Computed values

| Formula | Symmetry | System | Method | Remark | Result |
|---|---|---|---|---|---|
| reactant complex of the gas-phase protolysis Ir(C2H4)2Cp + HCOOH → Ir(C2H4)2(HCOO) + CpH | - | spin singlet | r²SCAN-D4//ωB97X-D3(BJ) | not checked against measurements | enthalpy at 298 K relative to the separated reactants -40.3 kJ/mol |
| SiH$_{3}$SiH$_{2}$ on Si-terminated CoSi$_{2}$(111) with 5.4 preadsorbed SiCl per nm² | - | lateral cell area: 1.12 nm² | rev-vdW-DF2 | - | net Bader charge on the adsorbate 0.05 e; work function change on adsorption -0.01 eV; highest harmonic wavenumber of the adsorbate 2154 cm-1 |
| isolated Co⁰–Sn⁰ atom pair | - | state: lowest found, energy reference: free atoms | scalar-relativistic r²SCAN | not checked against measurements; r2SCAN's free Co atom has a configuration that isn't the lowest in CCSD(T) | interaction energy (1.6 Å apart) 8.961 eV; interaction energy (1.8 Å apart) 1.766 eV; interaction energy (2 Å apart) -1.172 eV; interaction energy (2.2 Å apart) -2.234 eV |
| nitrogen incorporated in place of oxygen in an amorphous In-Zn-O network (In-to-Zn ratio of 2 to 1) | - | site-averaged value | HISS | a learned potential made the glass; not checked against measurements, and a related check on crystals missed; a single hole may be bound too weakly | effective correlation energy U -0.06 eV |
| ZrO$_{2}$ in the polar orthorhombic Pca2_1 phase | - | film orientation (111), biaxial strain ε = -2% | DFT-LDA | not checked against measurements | calculated band gap 3.94 eV |
| amorphous Ga2O3 | - | Ga atom (neighbours O at 1.85, 1.85 and 1.87 Å; H at 1.59 Å; nearest metal Ga at 2.98 Å; 1.59 Å from the defect) at an O vacancy holding two H (charge +1; as one H on metal and a hydroxyl; the missing O was bonded to 3 Ga; nearest metals Ga at 1.9 Å, Ga at 1.9 Å, Ga at 2.5 Å, Ga at 3.3 Å and Ga at 3.5 Å) | LAK on r²SCAN geometries | a learned potential made the glass; this form is never the stable one in HSE06 | net s spin on the atom (in its PAW sphere) 0.006 electrons; net p spin on the atom (in its PAW sphere) 0.006 electrons; net d spin on the atom (in its PAW sphere) 0.000 electrons |
| neutral complex [WO(O$_{2}$)(OH)$_{2}$(H$_{2}$O)$_{2}$] in water | - | distorted pentagonal bipyramidal, singlet, ligand bound by 2 O; ligand, in any protonation state: peroxide | B3LYP-D4/C-PCM with no outer waters | - | highest harmonic wavenumber 3823 cm-1 |
| amorphous In-Ga mixed oxide with a molar In-to-Ga ratio of 1:2 | - | In atom (bonded to 5 O and 1 H; to 6 O without the defect; 1.79 Å from the defect) at an O vacancy holding one H (charge -1; as H on metal; the missing O was bonded to 2 In and 1 Ga; nearest metals Ga at 1.5 Å, In at 2.0 Å, In at 2.4 Å, Ga at 3.0 Å and Ga at 3.4 Å) | HSE06 on r²SCAN geometries | such values missed their lab check, which had only other elements; a learned potential made the glass; metals trap two of the electrons, and in HSE06 such forms are almost never as stable as charge +1 | quadrupole coupling C_Q of ¹¹⁵In -335 MHz |
| Si(111) with one H on each top Si atom | - | etch step (*Si)2Si(OH)2 + H2O(g) + NH3(g) → (*Si)Si(OH)3 + *SiH + NH3(g) (H2O breaking the Si-Si back bond, with NH3 as the proton's relay; once the site has reacted with 1 H2O), A = 1.15 nm² per surface cell | HSE06-D3(BJ)//r²SCAN+rVV10 | not checked against measurements | co-adsorption energy of both molecules before reaction (negative if bound) -0.98 eV; reaction energy (from the separated reactants to the separated products) -0.63 eV; reaction energy (from the separated reactants to the adsorbed products, before desorption) -1.21 eV; desorption energy of the gaseous product 0.58 eV |
| Ru | Fm-3m | Be on Ru's site at the intrinsic stacking fault on (111), relative to its site in the bulk | r²SCAN (VASP) | not checked against measurements | site energy (1.1 Å from the fault's middle, in hexagonal stacking) 0.114 eV; site energy (3.2 Å from the fault's middle, in cubic stacking) 0.027 eV; site energy (5.4 Å from the fault's middle, in cubic stacking) -0.065 eV; site energy (9.8 Å from the fault's middle, in cubic stacking) -0.020 eV |
| amorphous InGaZnO$_{4}$ with 6.9 OH groups/nm² | - | N atom (in C8H25N4Sn; bonded to 2 C and Sn; one of 2 alike) of reacted Sn(NMe2)4 (turned into C8H25N4Sn (with H from the slab, on Ga and O)), surface coverage 0.86 nm⁻² | PBEsol ΔSCF on r²SCAN+rVV10 geometries | not checked against measurements; one small patch, and a learned potential made the glass; the surface is metastable, as it has a lower form; other products may be lower | core-level N 1s binding-energy shift (relative to N bonded to 2 C and Sn in gaseous Sn(NMe2)4) -0.17 eV |
| perovskite LaYO3 | - | stress-free, space group Pnma, pseudocubic axes a ≤ b ≤ c | GGA-PBEsol | the same calculation in r2SCAN+rVV10 missed its lab check | soft-mode frequency along a 75 cm-1; soft-mode frequency along b 75 cm-1; soft-mode frequency along c 61 cm-1; soft-mode share of the ionic permittivity along a 0.10; soft-mode share of the ionic permittivity along b 0.10; soft-mode share of the ionic permittivity along c 0.82 |